compound & system & functional & total spin population on the Au atoms [electrons] & total spin population on the Sb atoms [electrons] & total spin population on the Si atoms [electrons] \\
\hline
c-elemental silicon & Au substitutional next to a Sb substitutional, q = -1, S = 1/2, approximate Cs symmetry & r2SCAN on HSE06 geometries & 0.18 & 0.00 & 0.81 \\